First-principles data

According to GGA-PBEsol, W on Ru's site at the basal ⟨a⟩ edge dislocation in Ru [P63/mmc] (Burgers vector 1/3⟨11-20⟩, line along ⟨1-100⟩, glide plane (0001), one defect per 9.3 Å of line) has a dNN(W) in the bulk of 2.64 Å and a Löwdin partial charge of W in bulk material of 0.20 e.
At the RPBE level, W at an Co lattice site, (0001)⟨11-20⟩ edge dislocation, in cobalt (Co) [P63/mmc, #194] (slip vector 1/3⟨11-20⟩, slip plane (0001), line sense along ⟨1-100⟩, linear defect density 1 per 8.7 Å) shows a dNN(W) in the bulk of 2.54 Å, a Löwdin partial charge of W in bulk material of -0.10 e and a Hirshfeld magnetic moment of W in the bulk of 0.60 μB.
According to r²SCAN, W substituting for Ti at the I2 intrinsic stacking fault on (0001) in titanium (Ti) [P63/mmc, #194] has a distance between tungsten and its closest atom, for W on the site nearest the fault plane of 2.858 Å, a dNN(W) far from the fault of 2.812 Å and a relaxation volume far from the fault of -2.3 Å^3.
According to GGA-PBEsol, tungsten replacing copper at the pure edge (1/2)⟨110⟩ dislocation in copper (Cu) [Fm-3m, #225] (b = 1/2⟨110⟩, line direction ⟨112⟩, slip plane (111), defect spacing of 8.7 Å along the line) has a dNN(W) in the bulk of 2.56 Å and a Löwdin partial charge of W in bulk material of -0.59 e.